{"compound": "a free-standing (111) film of 5 cation layers cut from monoclinic (P21/c) HfO2", "system": "with 1 NH3 taken up on each face per 49 Å² cell", "method": "r2SCAN+rVV10", "remark": "not checked against measurements", "E_surf (mean of both faces, relative to the crystal and free NH3 at 0 K) [J m-2]": 1.17, "E_form from bulk monoclinic P21/c and free molecular NH3 at 0 K [meV per cation]": 355.9, "reaction energy per NH3 taken up by the bare film (negative if exothermic) [eV]": -1.688}